Calculated properties

1. NH₃-assisted aqueous H₂O₂ oxidation of Si-H in the Si(SiH₃)₂(OH)-H model cluster of silicon, 3 more H2O in the explicit shell, preassociated etchant at 1 mol/L, alternative to the lowest route, oxidation in one elementary step: LC-ωPBE-D3(BJ)/SMD//B3LYP-D4 (remark: this method missed its lab check) Gibbs free energy barrier at 25 °C (largest rise from the reactants or any preceding minimum) 122.4 kJ mol⁻¹
2. amorphous In-Zn oxide (In:Zn = 1:3), O atom (bonded to 2 In and 2 Zn; 2.35 Å from the defect) at interstitial H (charge -1; as a hydroxyl; nearest metals Zn at 2.5 Å, In at 2.5 Å, Zn at 2.6 Å, In at 2.7 Å and Zn at 2.7 Å): LAK on r2SCAN geometries (remark: such values missed their lab check; a learned potential made the glass; it may ionize in a larger cell; metals trap two of the electrons, and in HSE06 such forms are almost never as stable as charge +1; the sign means little, as η is near 1) NQCC C_Q for ¹⁷O -2.15 MHz
3. second transition state in the aqueous cleavage of the Si-H bond of SiH-H on an edge of a ten-atom cage cut from silicon and capped with H, as on a (100) face (a cluster model of silicon) by OH⁻ with N(CH3)4⁺, 3 further explicit waters, etchant at 1 mol/L, its parts already together, associative path; at this point: Si-H breaks: ωB97M-V/SMD//B3LYP-D4 WBI(Si–H_leaving) 0.14, IAO-derived charge of the silicon center 0.69 e, IAO charge on the leaving H -0.47 e
4. A-type La₂O₃, complex of a substitutional Y impurity at the La site and a substitutional Y impurity at the La site (Y(La)–Y(La)), charge -1, spin 1/2, about C1 symmetry, nucleus: La with 7 O at 2.34 to 2.93 Å, 3.79 Å from the atom with the most spin: HSE06 (remark: the defect's images may have set the spin's place; the isotropic part lacks core polarization) isotropic part of the ¹³⁹La hyperfine tensor -2.07 MHz, lanthanum-139 axial hyperfine parameter b (with A∥ = a + 2b) 5.03 MHz
5. amorphous In₂O₃ (a-In₂O₃), O atom (bonded to 4 In at 2.12 to 2.52 Å), pristine, quenched model 7: r2SCAN (remark: such values missed their lab check; a learned potential made the glass) NQCC C_Q for ¹⁷O -3.56 MHz, quadrupole asymmetry parameter η 0.66
6. a Ge dangling bond (backed by two Ge and one O) near the interface of GeO2 on Ge(001), 0.9 Å into the Ge from interface 1, total charge 0, reaction: Ge-H + NH3 → Ge-NH2 + H2: HSE06 (remark: one path at one site in one model; the bonds that change differ from those named; an end point may not be fully relaxed; may include a change elsewhere in the stack; not checked against measurements) FS energy vs. lone neutral passivated center and NH₃(g) 0.30 eV
7. the reaction SiH4* → SiH3* + H* on Si-terminated CoSi2(111) precovered with 9.9 Cl per nm², 1.12 nm² cell: RPBE//rev-vdW-DF2 (remark: the surface itself rearranges; the layer has a lower arrangement that the search missed; the layer rearranges into a higher form than its reference, and a lower one may exist; may include a further rebuilding of the surface) intrinsic activation energy of the surface step, from the adsorbed reactant 2.04 eV
8. ferroelectric Pca2_1 Hf₀.₅Zr₀.₅O₂(111) film sandwiched between Ru(0001) electrodes under short-circuit conditions, 6 cation planes thick, ordered alloy, hcp Ru strained to fit the film, abrupt single-domain model, polarization counted from cubic fluorite, with Al in place of the metal of the electrode's first plane at its top interface, at the top electrode: r2SCAN+rVV10 (remark: this method missed its lab check; includes any change in the interface's bonding) Φ_n(P away from electrode) − Φ_n(P toward electrode) -0.21 eV, effective charge-screening length l_eff -0.026 Å
9. wurtzite GaN (P63mc), Ca on Ga's site next to interstitial F, charge -1, C1 symmetry, local vibrational mode: the 3rd highest of 9, mostly of atoms other than the defect's F: r2SCAN (remark: may lie within the host's longitudinal optical band) mode kinetic energy fraction on N at 2.27 Å from the defect's F 0.64, proportion of the vibrational mode's kinetic energy localised on the fluorine of the defect 0.03
10. hydroxylated α-cristobalite SiO₂(101) (single silanols, 4.9 OH/nm²), reaction Mg-O-H* + TiCl4 → Mg-O-TiCl3* + HCl (next cycle's ligand exchange; following O-H* + MgCp2 → O-Mg(C5H5)* + CpH and then O-Mg(C5H5)* + H2O → O-Mg(OH)* + CpH; the grafted Mg is bonded to two O and one OH of the surface), A_cell = 1.63 nm²: r2SCAN+rVV10 (remark: the reference surface relaxed to a lower form; the starting fragment isn't quite the equation's; charges from the smooth valence density) Bader charge on the reacting O atom in the transition state -1.22 e, Bader charge on the reacting H atom in the transition state 0.58 e, Bader charge on the reacting Ti atom in the transition state 2.08 e, Bader charge on the reacting Cl atom in the transition state -0.67 e
11. vacancy-compensated Y-doped Pca2₁ HfO₂, Y on 12.5% of cation sites and vacancies on 3.12% of O sites, Hf₂₈Y₄O₆₂ SQS (one configuration), (001) film strained biaxially by +2%, collective polarization reversal, anions crossing the cation planes, Pbcm-mediated: LDA (remark: the same calculation in r2SCAN+rVV10 missed its lab check; real films switch at far lower fields) homogeneous-switching coercive field from the path's steepest slope, forward 18.5 MV/cm, intrinsic coercive field for backward switching, from the steepest slope of the energy path 28.0 MV/cm
12. ferroelectric Pca2_1 Hf₀.₅Zr₀.₅O₂(001) film sandwiched between Mo(110) electrodes under short-circuit conditions, 8 cation planes thick, ordered alloy, bcc Mo strained to fit the film, abrupt single-domain model, polarization relative to cubic fluorite, Pt replacing the metal in the top electrode's first plane, P pointing away from the top interface: LDA on r2SCAN+rVV10 geometries (remark: not checked against measurements; an electrode reconstructed) electric field across the film thickness (negative when opposing the polarisation) -3.9 MV/cm
13. Mo (#229), substitutional-interstitial Cl-H pair (Cl on the Mo site), supercell of 108 sites, d_pair = 2.89 Å, no host neighbors in common, CN(H–Mo) = 4: r2SCAN shortest H-Mo interatomic distance 1.80 Å
14. Pt (#225), Rh_Pt at the (111) intrinsic stacking fault: r2SCAN (remark: this method probably overstates the magnetism) magnetic moment of Rh at the site nearest the fault plane 0.88 Bohr magnetons, local magnetic moment on Rh in the bulk-like region away from the fault 0.69 Bohr magnetons
15. Ir-Ir contact between fcc (111) faces with interfacial H at 3.5 at/nm², stack given from the bottom upwards, close-packed rows parallel, two leads in alignment: LAK + Landauer transport (remark: the same calculation in r2SCAN missed its lab check on sharp joins of pure metals; an idealized interface) specific resistance (resistance × area) 0.163 fΩ m², 1 − T̄ (T̄ = mean electron transmission probability) 23.3 %, Landauer G/A 1.427 ×10¹⁵ S/m²
16. Rh (#225), Ti_Rh–Ti_Rh defect pair, separated by 4.67 Å, their lattice sites by 4.66 Å, 2 host atoms adjacent to both, 108-site supercell: r2SCAN change in total relaxation volume on association of the two defects -0.2 Å³, greatest distance moved by a host atom 0.03 Å, partial charge on titanium from Bader analysis 1.53 e, shortest Ti-Rh interatomic distance 2.67 Å, displacement of Ti from the ideal lattice site 0.01 Å
17. ZnO (#186), B4 structure, equitriaxial tension: r2SCAN triaxial modulus 3B (three times the bulk modulus) 450 GPa
18. bare AlSb(110) surface, reaction H2S(g) → SH* + H* (dissociative adsorption; SH goes to the Al atom and H to the Sb atom) at two bonded surface atoms (bare Al and bare Sb), in-plane supercell area 1.61 nm²: HSE06-D3(BJ)//r2SCAN+rVV10 (remark: not checked against measurements) adsorption energy before reaction (negative if bound) -1.10 eV, E(product) − E(separated reactants) -0.87 eV
19. free-standing ZrO₂ slab (parent phase: monoclinic P21/c, orientation: (1̄11), cation layers: 6), bare slab, 2 Gd_Zr + 1 V_O per 44 Å² cell, Gd in the topmost cation layer: r2SCAN+rVV10 (remark: not checked against measurements) mean change on doping in the bond vectors of cation layer 1, counted from the face near the dopants 0.46 Å, mean change on doping in the bond vectors of cation layer 2, counted from the face near the dopants 0.08 Å, mean change on doping in the bond vectors of cation layer 3, counted from the face near the dopants 0.02 Å, mean change on doping in the bond vectors of cation layer 4, counted from the face near the dopants 0.01 Å, mean change on doping in the bond vectors of cation layer 5, counted from the face near the dopants 0.00 Å, mean change on doping in the bond vectors of cation layer 6, counted from the face near the dopants 0.00 Å
20. amorphous In-Ga oxide (In:Ga = 1:2), O atom (bonded to 1 In and 2 Ga; 3.38 Å from the defect) at an O vacancy (charge 0; the missing O was bonded to 1 In and 2 Ga; nearest metals In at 1.6 Å, Ga at 1.7 Å, Ga at 2.4 Å, Ga at 3.2 Å and Ga at 3.7 Å): r2SCAN (remark: such values missed their lab check; a learned potential made the glass) NQCC C_Q for ¹⁷O 4.90 MHz, quadrupole asymmetry parameter η 0.40
21. Al(N(CH3)2)2(CH3O) adsorbed on Al-terminated D023-ZrAl3(110): rev-vdW-DF2 (remark: this method missed its lab check on binding energies) ΔG_ads (harmonic approximation, 200 °C, 10 Pa) -1.71 eV, ΔG_ads (harmonic approximation, 300 °C, 10 Pa) -1.36 eV, ΔG_ads (harmonic approximation, 400 °C, 10 Pa) -1.01 eV
22. amorphous Al₂O₃ layer on beta-Ga₂O₃(2̄01), O atom (bonded to 2 Al at 1.76 to 1.78 Å with an angle of 127°; 4.8 Å from the defect's centre; 1.0 Å into the amorphous Al2O3 from the interface) at an O vacancy (charge 0; 1.0 Å into the amorphous Al2O3 from the interface) in a stack: r2SCAN ΔSCF on HSE06 geometries (remark: atoms' shifts narrowly missed their lab check; one small model of the interface; the glass has partly ordered; includes this model's interface dipole) core-level O 1s binding-energy shift relative to the mean line inside the β-Ga₂O₃ without the defect -0.12 eV
23. product complex of the gas-phase protolysis WH2Cp2 + CH3SH → WH2(CH3S)Cp + CpH, multiplicity = 1: r2SCAN-D4//ωB97X-D3(BJ) (remark: not checked against measurements) relative enthalpy at 298 K (vs. separated reactants) 12.7 kJ mol⁻¹
24. ferroelectric orthorhombic (Pca2_1) Hf₀.₅Zr₀.₅O₂(111) sandwiched between short-circuited Ir(111) electrodes, 6 cation planes thick, ordered alloy, fcc Ir strained to fit the film, abrupt single-domain model, polarization counted from cubic fluorite, with 1/2 O removed and 1/2 F added for each outermost cation at its top interface, polarized toward the top interface: r2SCAN+rVV10 (remark: not checked against measurements) polarisation perpendicular to the film for its central atomic structure at E = 0, relative to Fm-3m fluorite 31.9 μC/cm², D at the film center 31.9 μC/cm², out-of-plane lattice strain in the center of the film relative to bulk under the same in-plane strain 0.0 %, average out-of-plane polar cation–anion displacement in the bulk 0.17 Å
25. Si–Si bond cleavage in the silicon cluster model SiH(SiH₃)F-SiH₃ by OH⁻ in the presence of N(CH₃)₄⁺ in aqueous solution, 3 more waters included explicitly, 1 mol dm⁻³ etchant with its components already associated, proceeds associatively: r2SCAN-D4/SMD//B3LYP-D4 (remark: this method missed its lab check) Gibbs free energy of the reactant complex relative to the separated reactants at 25 °C 30.4 kJ mol⁻¹, G(adduct intermediate) − G(separated reactants) at 25 °C -20.1 kJ mol⁻¹, Gibbs energy ΔG of the second TS (silicon–silicon bond cleavage and hydrogen transfer) relative to the separate reactants at 25 °C 13.0 kJ mol⁻¹, G(product complex) − G(separated reactants) at 25 °C -110.2 kJ mol⁻¹
26. clean GaSb(110), etch step *SbH + HBr(g) → Br (on 1 Ga) + *SbH-H (HBr splitting its H-Br bond; once the site has reacted with 1 HBr), A_cell = 1.58 nm²: transition-state theory on r2SCAN+rVV10 (remark: not checked against measurements; a barrierless path may exist) log10 of the elementary-step rate per free surface site in s⁻¹ from the gas at p = 1 Torr and T = 250 °C 3.9, log10 of the elementary-step rate per free surface site in s⁻¹ from the gas at p = 1 Torr and T = 600 °C 3.6, decadic logarithm of the barrier-crossing rate constant in s⁻¹ from the adsorbed state at 25 °C 2.2, decadic logarithm of the barrier-crossing rate constant in s⁻¹ from the adsorbed state at 250 °C 6.9, decadic logarithm of the barrier-crossing rate constant in s⁻¹ from the adsorbed state at 600 °C 9.4
27. pristine monoclinic ZrO₂(1̄11), Si atom (bonded to 3 H and Si, and to O of the surface) of intact adsorbed Si2H6, adsorption density 0.75 nm⁻²: r2SCAN ΔSCF on r2SCAN+rVV10 geometries (remark: its lab check passed, but had no case like this; at best metastable, as a reacted form is lower) E_B(Si 2p3/2) (adsorbate-free surface E_vac = 0, calibrated to one experimental line) 105.58 eV
28. hydrogen-terminated silicon (100)-(2×1) with one hydrogen atom at each end of every dimer, band of the antisymmetric C-H stretch of CH3 bonded to C (12 modes per cell) at the reacting site after the step Si-H* + Mo(NtBu)2(NMe2)2 → Si-Mo(NtBu)2(NMe2)* + HNMe2, 1.2 nm² per periodic cell: PBEsol (remark: not checked against measurements; the product may have lower forms; rough, from few k-points) IR intensity per cell summed over both in-plane directions 230 km/mol
29. VN (#187), Sn hopping between interstitial positions: RPBE on r2SCAN geometries (remark: not checked against measurements) activation energy for migration within the (001) plane 1.90 eV, dissolution energy of Sn at the rate-limiting saddle point (reference: bulk tin) 16.98 eV
30. single substitutional Ir impurity in the surface plane of Pd(100): rev-vdW-DF2 (remark: this method missed its lab check on pure metals) reaction energy ΔE for host + Ir(s) → Ir-substituted host + Pd(s) 0.90 eV, E_seg (vs. equivalent site 3.9 Å deep, negative when this site is preferred) 0.58 eV
31. Ge(100)-(2×1), with one H on each dimer atom, etch step (*Ge)Ge(OH)3 + H2O(g) → *GeH + Ge(OH)4(g) (H2O breaking the last Ge-Ge back bond; once the site has reacted with 2 H2O), 1.28 nm² cell: HSE06-D3(BJ)//r2SCAN+rVV10 with a ωB97M-V cluster correction (remark: r2SCAN+rVV10 missed its lab check on barriers; may include the relief of strain in an etched pit) reverse activation energy relative to the adsorbed products 1.57 eV
32. the reaction AlH(CH3)2* → AlH(CH3)* + CH3* on Al/Ir-terminated IrAl(110) precovered with 2.9 CH2CHCH2 per nm², 1.02 nm² cell: RPBE//rev-vdW-DF2 (remark: a bond is so stretched that an adsorbate may be little more than its pieces; the barrier may be far too high, as the path may not begin at the reactant's lowest pose) reverse reaction barrier with respect to separately adsorbed products 1.62 eV